DFT-HSE06 gives C_Si–C_i in 4H-carborundum (4H polytype, charge +1, spin 1/2, on the quasi-cubic site of Si, about Cs symmetry, nucleus: C with 4 Si at 1.88 to 1.89 Å, 4.24 Å from the atom with the most spin, mean of 2 alike) a smallest-magnitude principal value of the ¹³C hyperfine tensor of 9.06 MHz, a principal ¹³C hyperfine coupling constant of intermediate magnitude of 9.07 MHz, a largest-magnitude principal value of the ¹³C hyperfine tensor of 13.2 MHz and a core spin-polarisation contribution to the ¹³C Fermi contact term of -1.14 MHz.
DFT-HSE06 predicts that a Ru_C center in cubic diamond (carbon) (charge -1, spin 1/2, about C3v symmetry, nucleus: C with 4 C at 1.50 to 1.56 Å and 1 Ru at 2.47 Å, 2.47 Å from the atom with the most spin, mean of 3 alike) has a smallest-magnitude principal value of the ¹³C hyperfine tensor of -9.02 MHz, a principal ¹³C hyperfine coupling constant of intermediate magnitude of -9.52 MHz, a largest-magnitude principal value of the ¹³C hyperfine tensor of -11.4 MHz and a core spin-polarisation contribution to the ¹³C Fermi contact term of 1.56 MHz.